Calculated properties

[transition-state theory on optB88-vdW//r2SCAN+rVV10] SiOCH model surface of methylated a-SiO₂ (2.8 Si-CH₃/nm², 1.4 OH/nm²), reaction O-H* + AlCl3 → O-AlCl2* + HCl at a full inhibitor layer of (dimethylamino)trimethylsilane (bound by SiMe3(NMe2) + H* → SiC3H9* + C2H7N; 0.7 per nm²), 1.45 nm² supercell, gas pressure 10 Pa (remark: not checked against measurements; from a constrained structure, not a true saddle; one patch of a glass that a learned potential made; the slab may have a lower form; with estimated vibrations): log10 of the net turnover frequency in s⁻¹ at 150 °C, neglecting competing reactions = -6.9, log10 of the net turnover frequency in s⁻¹ at 250 °C, neglecting competing reactions = -5.3, log10 of the net turnover frequency in s⁻¹ at 350 °C, neglecting competing reactions = -4.5
[r2SCAN + Boltzmann transport with a constant mean free path] LuB12 [Fm-3m], r2SCAN structure (remark: this method missed its lab check): weak-field ordinary Hall coefficient at 295 K = -4.66 ×10⁻¹⁰ m³/C